Simulation summary

r²SCAN predicts that an O atom (of a hydroxyl; neighbours Zn at 2.08 Å (which has 4 O), In at 2.21 Å (6 O), In at 2.47 Å (6 O); H at 0.976 Å; 0.98 Å from the defect) at an O vacancy holding two H (charge +2; as one H on metal and a hydroxyl; the missing O was bonded to 1 In, 1 Ga and 1 Zn; nearest metals Ga at 1.6 Å, Zn at 2.0 Å, Zn at 3.0 Å, In at 3.0 Å and In at 3.6 Å) in reduced-density amorphous InGaZnO4 (ρ = 5.24 g cm⁻³) (remark: such values missed their lab check; a learned potential made the glass) has a quadrupole coupling C_Q of ¹⁷O of -5.38 MHz and a field-gradient asymmetry η of 0.73.